First-principles data

| Crystal | Symmetry | Theory | Magnetization M [μB per atom] |
|---|---|---|---|
| Y2ZnNiSe5 | P-4m2 | r²SCAN+rVV10 | 0.00 |
| Cu2NbO3 | P6/mmm, no. 191 | DFT (r2SCAN) | 0.00 |
| TiMnRuAl | F-43m, no. 216 | DFT (PBEsol) | 0.48 |
| Fe12O15(OH)6·H2O | C2 | r²SCAN+U+rVV10 | 0.00 |
| Ba2Sb2Te5 | P21212, no. 18 | DFT (r2SCAN) | 0.00 |
| Ge3MoN3 | P-3m1, no. 164 | DFT (r2SCAN) | 0.00 |
| Zn3ZrS5 | Pmma, no. 51 | r²SCAN+rVV10 | 0.00 |
| BaAs2O6 | P4132 | DFT (PBEsol) | 0.00 |
| BaMn2N2 | Pnma, no. 62 | DFT (r2SCAN) | 0.00 |
| Mo2N3 | P63/mmc | DFT (r2SCAN) | 0.00 |
| SrLaCuN2 | P4/nmm | DFT (r2SCAN) | 0.00 |
| ScMo(BO3)2 | C2/c, no. 15 | BEEF-vdW | 0.00 |
| Ti2SiN4 | Pmma, no. 51 | r²SCAN+rVV10 | 0.00 |
| InNbF8 | C2/c, no. 15 | r²SCAN+rVV10 | 0.00 |
| CaMgRh2O5 | Pmc21 | DFT (r2SCAN) | 0.00 |
| MgFe5As6 | P21/m | DFT (r2SCAN) | 0.00 |